{"formula": "amorphous In2O3", "case": "O atom (bonded to 4 In; 3.13 Å from the defect) at interstitial H (charge +1; as a hydroxyl; nearest metals In at 2.6 Å, In at 2.7 Å, In at 2.8 Å, In at 2.9 Å and In at 2.9 Å)", "xc": "DFT-r2SCAN", "remark": "not checked against measurements; a learned potential made the glass; without the cell's charged background, about 0.2 eV higher per unit of positive charge; with the core hole its sign may differ", "initial-state O 1s binding-energy shift (relative to its element's mean in the defect-free film) [eV]": 0.27, "initial-state O 1s binding-energy shift (relative to the same atom without the defect) [eV]": 0.14}
{"formula": "monoclinic HfO₂", "case": "Zr at the Hf position paired with Mg at the Hf position (Zr(Hf)–Mg(Hf)), charge -1, spin 1/2, about C1 symmetry, nucleus: O with 1 Zr at 1.97 Å, 1 Mg at 2.02 Å and 1 Hf at 2.07 Å, 2.77 Å from the atom with the most spin", "xc": "PBEsol on HSE06 geometries", "remark": "this charge is never the stable one", "isotropic ¹⁷O hyperfine coupling a [MHz]": -4.92, "axial ¹⁷O hyperfine coupling b (A∥ = a + 2b) [MHz]": -7.92, "quadrupole coupling eQVzz/h of ¹⁷O [MHz]": 1.10, "net spin on the atom (in its Voronoi cell) [electrons]": 0.051}
{"formula": "reaction Co(tmeda)(C2H4)* → Co(tmeda)* + C2H4* on Co(0001)", "case": "tmeda: tetramethylethylenediamine", "xc": "optB88-vdW//rev-vdW-DF2", "remark": "the same calculation in rev-vdW-DF2 missed its lab check", "activation barrier from the adsorbed reactant [eV]": 0.03}
{"formula": "antiferrodistortive SrTiO₃", "case": "Mg at the Ti position paired with Al at the Ti position (Mg(Ti)–Al(Ti)), charge -1", "xc": "DFT-r2SCAN", "remark": "such values missed their lab check", "initial-state O 1s binding-energy shift from the perfect crystal (one atom 1.0 Å from the defect's centre) [eV]": 2.07, "initial-state O 1s binding-energy shift from the perfect crystal (one atom 2.5 Å from the defect's centre, the 3rd highest in value of 3 sorts there) [eV]": -0.20, "initial-state O 1s binding-energy shift from the perfect crystal (one atom 2.5 Å from the defect's centre, the 2nd highest in value of 3 sorts there) [eV]": -0.07, "initial-state O 1s binding-energy shift from the perfect crystal (one atom 2.5 Å from the defect's centre, the highest in value of 3 sorts there) [eV]": 2.35, "initial-state O 1s binding-energy shift from the perfect crystal (one atom 2.7 Å from the defect's centre) [eV]": -0.25, "initial-state O 1s binding-energy shift from the perfect crystal (one atom 2.8 Å from the defect's centre, the 3rd highest in value of 3 sorts there) [eV]": -0.36}
{"formula": "interstitial F in a non-crystalline In-Ga-Zn mixed oxide (In:Ga:Zn = 1:1:2 by moles of metal)", "case": "charge -1, as a fluoride ion, with F bonded to Ga at 1.91 Å, In at 2.22 Å", "xc": "DFT-r2SCAN", "remark": "a learned potential made the glass", "highest harmonic wavenumber of the defect's atoms, with the host held [cm-1]": 421, "Bader charge of that F [e]": -0.78}
{"formula": "clean anatase TiO₂ (101) slab", "case": "ligand transfer O* + MoF6 → O-MoF5* + F*, which hands F to a top Ti atom (originally bonded to 5 O), 1.55 nm² cell", "xc": "transition-state theory on rev-vdW-DF2//r2SCAN+rVV10", "remark": "not checked against measurements; a barrierless path may exist; a lower path may exist", "log10 of the rate of crossing the barrier in s⁻¹ (from the gas at 1 Torr, per free site, 150 °C)": 1.1, "log10 of the rate of crossing the barrier in s⁻¹ (from the gas at 1 Torr, per free site, 250 °C)": 1.2, "log10 of the rate of crossing the barrier in s⁻¹ (from the gas at 1 Torr, per free site, 350 °C)": 1.2, "log10 of the rate constant of crossing the barrier in s⁻¹ (from the adsorbed state, 150 °C)": 8.2, "log10 of the rate constant of crossing the barrier in s⁻¹ (from the adsorbed state, 250 °C)": 8.9, "log10 of the rate constant of crossing the barrier in s⁻¹ (from the adsorbed state, 350 °C)": 9.4}
{"formula": "BN", "sg": "F-43m", "case": "Mg on B's site next to interstitial H, charge -1, spin 1/2, about C3v symmetry, nucleus: Mg with 1 H at 1.67 Å and 4 N at 1.80 to 1.85 Å, part of the defect, 1.67 Å from the atom with the most spin", "xc": "PBEsol on HSE06 geometries", "remark": "this charge is never the stable one; the isotropic part lacks core polarization", "isotropic ²⁵Mg hyperfine coupling a [MHz]": 0.16, "axial ²⁵Mg hyperfine coupling b (A∥ = a + 2b) [MHz]": -1.34}
{"formula": "Cr at the coincidence interface of Rh(111) with Al-terminated α-Al2O3(0001)", "case": "one solute atom per 0.75 nm², matched at 3:1 surface cells, rotated by 30°, Al2O3 strained by -2.2% and -2.2%", "xc": "DFT-PBEsol", "remark": "not checked against measurements; an idealized interface, with no sites tried inside the Al2O3; the cell's two interfaces act on each other across the thin layer", "segregation energy from a substitutional site in bulk Rh (negative if bound) (most stable site) [eV]": -0.31}
{"formula": "YAl₃N₄", "sg": "Cm", "case": "Pt at the Y position (Pt(Y)), an ordered alloy", "xc": "DD-RSH-CAM", "distance from the Pt atom to its nearest neighbour, N (charge +3) [Å]": 1.86, "displacement of the Pt atom from the lattice site (charge +3) [Å]": 0.09, "distance from the Pt atom to its nearest neighbour, N (charge +2) [Å]": 1.92, "displacement of the Pt atom from the lattice site (charge +2) [Å]": 0.06, "distance from the Pt atom to its nearest neighbour, N (charge +1) [Å]": 1.98, "displacement of the Pt atom from the lattice site (charge +1) [Å]": 0.09}
{"formula": "gaseous IrFCl2", "case": "name: dichlorofluoroiridium", "xc": "binary-encounter-Bethe (BEB) theory on G0W0 levels//ωB97X-D3(BJ)", "remark": "not checked against measurements", "total electron-impact ionization cross section at 70 eV [Å²]": 13.5, "total electron-impact ionization cross section at 100 eV [Å²]": 13.3, "total electron-impact ionization cross section at 200 eV [Å²]": 10.8, "total electron-impact ionization cross section at 500 eV [Å²]": 6.50, "total electron-impact ionization cross section at 1000 eV [Å²]": 3.97}
{"formula": "gas-phase ligand-transfer reaction leading from PtCl₂(CO)₂ + Al(N(CH₃)₂)3 to Pt(N(CH₃)₂)Cl(CO)₂ + Al(N(CH₃)₂)2Cl", "xc": "PW6B95-D3(BJ)//ωB97X-D3(BJ)", "remark": "not checked against measurements", "reaction enthalpy at 298 K [kJ/mol]": 2.3}
{"formula": "zinc-blende SiGe", "case": "Nb at the Si position (Nb(Si)), an ordered alloy, charge 0, spin 1/2, about D2d symmetry, nucleus: Nb with 4 Ge at 2.54 Å, part of the defect and with the most spin", "xc": "PBEsol on HSE06 geometries", "remark": "transition-metal guests' couplings missed their lab check; much of the isotropic part may be the PAW potential's error; the PAW potential put a test molecule's isotropic part far off; the orbital term is left out, and may be large", "isotropic ⁹³Nb hyperfine coupling a [MHz]": 19.5}
{"formula": "C interstitial near the interface of SiO₂ on the (0001) and (000-1) faces of 4H-SiC, model 3", "case": "4.9 Å into the amorphous SiO2 from interface 1, the Si face, (0001), of 4H-SiC against SiO2, bonded to 1 O + 1 Si at charge +2, bonded to 1 O + 2 Si at charge -1", "xc": "TASK", "remark": "one site in one model; includes a wider rearrangement of the stack; the defect moves or rebonds away from this site; not converged with the cell's size; its depth differs with its charge; the same calculation in HSE06 missed its lab check", "transition level above valence band of 4H-SiC (+2/0) [eV]": 0.14}
{"formula": "isopropanol on bare nickel(111)", "case": "coverage 1.20 per nm², intact", "xc": "r2SCAN+rVV10", "remark": "this method missed its lab check", "adsorption energy (negative if bound) [eV]": -0.90}
{"formula": "α-cristobalite SiO2(101) with 4.9 single silanols per nm²", "case": "surface O atom (bonded to Si, and to Ta of the adsorbate; level with the adsorbate-free surface's top heavy atom) beside the adsorbed product of the step O-Ta(NMe2)4* + H → O-Ta(NMe2)3* + HNMe2 (earlier: Ta(NMe2)5 binds at O-H and loses NMe2 as HNMe2), coverage 0.61 per nm²", "xc": "HSE06 ΔSCF on r2SCAN+rVV10 geometries", "remark": "its lab check passed, but had no case like this; the product may have lower forms", "core-level O 1s binding energy (from the vacuum level of the adsorbate-free surface, calibrated to one measured line) [eV]": 536.67, "core-level O 1s binding-energy shift (relative to the substrate's own line) [eV]": -1.28}
{"formula": "SiH₂Cl₂ on the clean diamond(100)-(2×1) surface with symmetric dimers", "case": "coverage 0.99 per nm², intact", "xc": "r2SCAN+rVV10", "remark": "a lower magnetic state wasn't used; at best metastable, as a reacted form is lower in r2SCAN+rVV10", "shortest nonbonded distance from adsorbate Cl to surface C [Å]": 3.37, "largest change in Si-Cl bond length on adsorption [Å]": 0.005, "largest change in Si-H bond length on adsorption [Å]": -0.002}
{"formula": "interstitial O in amorphous In-Zn oxide (In:Zn = 2:1)", "case": "at a site where it rests at charge 0 as a peroxide ion, with O bonded to In at 2.16 Å, In at 2.36 Å, In at 2.43 Å, In at 2.57 Å, and O bonded to In at 2.20 Å, In at 2.31 Å", "xc": "HSE06 (relaxed in HSE06)", "remark": "a learned potential made the glass; not checked against measurements, and a related check on crystals missed; one site in one model; includes a lasting rearrangement of the glass; a lower form of another sort isn't counted", "transition level below conduction band (0/-1) [eV]": 0.14, "transition level above valence band (0/-1) [eV]": 1.85}
{"formula": "interstitial H near the interface of amorphous HfO2 on monolayer WS2", "case": "0.4 Å into the monolayer WS2 from interface 1, bonded to 1 O at charge +1, bonded to 1 Hf at charge -1", "xc": "r2SCAN+rVV10", "remark": "one site in one model; one charge is only metastable; the same calculation in HSE06 missed its lab check", "transition level above valence band of monolayer WS2 (+1/0) [eV]": 3.53}
{"formula": "Ge(100)-(2×1) surface with one OH and one H per dimer (all OH on the same side of the dimer row)", "case": "etch step (*Ge)2(*GeH)Ge(OH) + HF(g) → (*Ge)2GeF(OH) + *GeH2 (HF breaking the Ge-Ge dimer bond), at the Ge that starts bonded to O at 1.80, Ge at 2.44, Ge at 2.45 and Ge at 2.51 Å, whose 2.51 Å bond breaks, 1.28 nm² cell", "xc": "r2SCAN+rVV10", "remark": "not checked against measurements", "adsorption energy before reaction (negative if bound) [eV]": -0.82, "reaction energy (from the separated reactants to the product) [eV]": -0.59}
{"formula": "gaseous Ni(Me-amd)(HCOO)", "case": "Me-amd: N,N'-dimethylacetamidinate", "xc": "ωB97M-V//ωB97X-D3(BJ)", "remark": "spin-contaminated", "energy of the triplet relative to the singlet [kJ/mol]": 4.3}
{"formula": "gaseous SbOCl3", "case": "name: trichlorooxoantimony", "xc": "G0W0@ωB97X-D3(BJ)//ωB97X-D3(BJ)", "binding energy of occupied level 1 (counted from the highest, with levels of like energy grouped) [eV]": 11.2}
{"formula": "polar orthorhombic (Pca21) ZrO2 with Sr on 6.25% of the cation sites and compensating vacancies on 3.12% of the O sites", "case": "(111) film at -2% biaxial strain, one quasi-random Zr30Sr2O62 cell, lowest unconstrained path found for polarization reversal in 32 formula units", "xc": "r2SCAN+rVV10", "remark": "not checked against measurements; the path passes a structure below both polar states", "switching barrier [meV per formula unit]": 20.8}
{"formula": "aqueous-phase rupture of the Si-H bond of the Si model Si(SiH₃)F₂-H by F⁻ accompanied by NH₄⁺", "case": "3 further explicit waters, etchant at 1 mol/L, its parts already together, an alternative to the lowest path found, associative path", "xc": "PBE0-D3(BJ)/SMD//B3LYP-D4", "remark": "this method missed its lab check; rough, as a constrained structure stands in for a saddle", "Gibbs energy barrier at 25 °C (largest rise from the reactants or any minimum reached first) [kJ/mol]": 82.1}
{"formula": "reaction WH2Cp2(g) + 10 H2O2(g) → W(s) + 10 CO2(g) + 16 H2(g)", "xc": "r2SCAN+rVV10//rev-vdW-DF2", "remark": "this method missed its lab check, putting depositions too far uphill", "electronic reaction energy [eV]": -26.67, "reaction free energy with each gas at 1 bar (200 °C) [eV]": -37.90, "reaction free energy with each gas at 1 bar (300 °C) [eV]": -39.65, "reaction free energy with each gas at 1 bar (400 °C) [eV]": -41.43}